Compound & Space group & Method & Result \\
\hline
monoclinic C$_{13}$H$_{11}$N$_3$O$_2$ & Cc, no. 9 & r2SCAN+rVV10 & nearest neighbours (H–N) 1.03 Å; nearest neighbours (C–H) 1.08 Å; nearest neighbours (O–N) 1.24 Å; nearest neighbours (C–N) 1.29 Å; nearest neighbours (C–C) 1.37 Å \\
Cs6Au3I2Br & C2/m & r2SCAN+rVV10 & nearest neighbours (Cs–Au) 3.57 Å; nearest neighbours (Cs–Br) 3.64 Å; nearest neighbours (Cs–I) 3.78 Å \\
Rb4CaPu3O8 & R-3m & r2SCAN+U & nearest neighbours (Pu–O) 2.34 Å; nearest neighbours (Ca–O) 2.44 Å; nearest neighbours (Rb–O) 2.89 Å \\
orthorhombic BaSrMnS$_3$ & Cmcm, no. 63 & r2SCAN+rVV10 & nearest neighbours (Mn–S) 2.36 Å; nearest neighbours (Sr–S) 2.95 Å; nearest neighbours (Ba–S) 3.21 Å \\
tetragonal Si$_2$H$_6$Se & P4$_3$2$_1$2, no. 96 & r2SCAN+rVV10 & nearest neighbours (Si–H) 1.48 Å; nearest neighbours (Si–Se) 2.29 Å \\
tetragonal YCoRuP$_2$ & I$\bar{4}$m2, no. 119 & r²SCAN & nearest neighbours (Co–P) 2.30 Å; nearest neighbours (Ru–P) 2.30 Å; nearest neighbours (Y–P) 2.98 Å \\
orthorhombic Cs$_3$Na$_2$I$_5$ & Immm, no. 71 & r2SCAN+rVV10 & nearest neighbours (Na–I) 3.08 Å; nearest neighbours (Cs–I) 3.88 Å \\
monoclinic Zr$_3$Pd$_2$Si$_4$ & C2/m, no. 12 & r²SCAN & nearest neighbours (Pd–Si) 2.35 Å; nearest neighbours (Zr–Si) 2.71 Å \\
tetragonal Ti$_2$PtAu & P4/mmm, no. 123 & r²SCAN & nearest neighbours (Ti–Pt) 2.77 Å; nearest neighbours (Au–Au) 2.85 Å \\
C2H7N9O3 & P-1 & r2SCAN+rVV10 & nearest neighbours (H–O) 0.98 Å; nearest neighbours (H–N) 1.03 Å; nearest neighbours (O–N) 1.28 Å; nearest neighbours (N–N) 1.29 Å; nearest neighbours (C–N) 1.33 Å \\
trigonal Rb$_2$EuF$_6$ & P$\bar{3}$m1, no. 164 & r²SCAN & nearest neighbours (Eu–F) 2.13 Å; nearest neighbours (Rb–F) 2.88 Å \\
orthorhombic Cs$_2$RbPbBr$_5$ & Immm, no. 71 & r2SCAN+rVV10 & nearest neighbours (Pb–Br) 2.86 Å; nearest neighbours (Cs–Br) 3.52 Å; nearest neighbours (Rb–Br) 4.02 Å \\
filled skutterudite CeOs$_4$As$_{12}$ & - & r²SCAN & nearest neighbours (Os–As) 2.45 Å; nearest neighbours (Ce–As) 3.24 Å \\
orthorhombic ScPd$_3$Cu$_2$ & Cmmm, no. 65 & r²SCAN & nearest neighbours (Pd–Cu) 2.59 Å; nearest neighbours (Sc–Pd) 2.63 Å \\
monoclinic CuTeF$_6$ & C2/c, no. 15 & r²SCAN & nearest neighbours (Cu–F) 1.94 Å; nearest neighbours (Te–F) 2.03 Å \\
TlBe2MoF8 & R-3 & r2SCAN+U & nearest neighbours (Be–F) 1.48 Å; nearest neighbours (Mo–F) 2.07 Å; nearest neighbours (Tl–F) 2.92 Å \\
orthorhombic Ca$_4$N$_2$Se & Cmcm, no. 63 & r²SCAN & nearest neighbours (Ca–N) 2.38 Å; nearest neighbours (Ca–Se) 2.83 Å \\
orthorhombic Sr$_2$PdAuAl$_4$ & Amm2, no. 38 & r²SCAN & nearest neighbours (Pd–Al) 2.55 Å; nearest neighbours (Au–Al) 2.60 Å; nearest neighbours (Sr–Pd) 3.13 Å; nearest neighbours (Sr–Au) 3.17 Å \\
triclinic C$_{44}$H$_{22}$F$_4$N$_4$ & P$\bar{1}$, no. 2 & r2SCAN+rVV10 & nearest neighbours (C–H) 1.08 Å; nearest neighbours (C–N) 1.16 Å; nearest neighbours (C–F) 1.33 Å; nearest neighbours (C–C) 1.36 Å \\
rhombohedral LaBr$_2$F & R3m, no. 160 & r2SCAN+rVV10 & nearest neighbours (La–F) 2.43 Å; nearest neighbours (La–Br) 3.12 Å \\
tetragonal LaCu$_2$Sb$_2$O$_4$Te$_2$ & I4/mmm, no. 139 & r2SCAN+rVV10 & nearest neighbours (Sb–O) 2.18 Å; nearest neighbours (La–O) 2.48 Å; nearest neighbours (Cu–Te) 2.59 Å \\
tetragonal SrCaMg$_2$ & P4/mmm, no. 123 & r²SCAN & nearest neighbours (Ca–Mg) 3.43 Å; nearest neighbours (Sr–Mg) 3.65 Å \\
monoclinic MgCdSe$_2$ & Pc, no. 7 & r2SCAN+rVV10 & nearest neighbours (Mg–Se) 2.56 Å; nearest neighbours (Cd–Se) 2.64 Å \\
trigonal Zr$_9$C$_2$N$_4$ & P$\bar{3}$c1, no. 165 & r²SCAN & nearest neighbours (Zr–N) 2.28 Å; nearest neighbours (Zr–C) 2.29 Å \\
monoclinic La$_2$Zn$_2$Ga & C2/m, no. 12 & r²SCAN & nearest neighbours (Zn–Zn) 2.55 Å; nearest neighbours (Zn–Ga) 2.59 Å; nearest neighbours (La–Zn) 3.12 Å \\
triclinic Na$_2$Cu$_7$O$_2$(SeO$_3$)$_4$Cl$_4$ & P$\bar{1}$, no. 2 & r²SCAN & nearest neighbours (Se–O) 1.69 Å; nearest neighbours (Cu–O) 1.90 Å; nearest neighbours (Cu–Cl) 2.28 Å; nearest neighbours (Na–O) 2.28 Å \\
monoclinic Ca$_8$Rh$_2$Ir & Cm, no. 8 & r²SCAN & nearest neighbours (Ca–Rh) 2.80 Å; nearest neighbours (Ca–Ir) 2.92 Å \\
monoclinic LiTl$_2$YCl$_6$ & P2$_1$/c, no. 14 & r2SCAN+rVV10 & nearest neighbours (Li–Cl) 2.55 Å; nearest neighbours (Y–Cl) 2.62 Å; nearest neighbours (Tl–Cl) 3.21 Å \\
Sc3Zn5 & I4/mmm & r²SCAN & nearest neighbours (Sc–Zn) 2.74 Å; nearest neighbours (Zn–Zn) 2.74 Å \\
trigonal CaAgZn$_2$Ga$_2$ & P$\bar{3}$m1, no. 164 & r²SCAN & nearest neighbours (Zn–Ga) 2.50 Å; nearest neighbours (Ag–Zn) 2.83 Å; nearest neighbours (Ca–Ga) 3.17 Å \\
PaPd6Cu & P4/mmm & r²SCAN & nearest neighbours (Pd–Pd) 2.76 Å; nearest neighbours (Pd–Cu) 2.79 Å; nearest neighbours (Pa–Pd) 2.82 Å \\
rhombohedral MnSc$_2$HfS$_6$ & R3, no. 146 & r²SCAN & nearest neighbours (Hf–S) 2.51 Å; nearest neighbours (Mn–S) 2.52 Å; nearest neighbours (Sc–S) 2.55 Å \\